LiScZnZr (space group P4mm, tetragonal) was studied in PBEsol, where its resistivity times mean free path, ρλ (mean over directions) equals 26.05 10⁻¹⁶ Ω m², its resistivity times mean free path, ρλ (in the basal plane) equals 28.02 10⁻¹⁶ Ω m², its resistivity times mean free path, ρλ (along c) equals 22.85 10⁻¹⁶ Ω m² and its Poisson's ratio (Hill average) equals 0.342.